First-principles data

crystal & system & functional & IP [eV] \\
\hline
4H-AgI & two-dimensional crystal, 2 ML & HSE06+D3 & 6.37 \\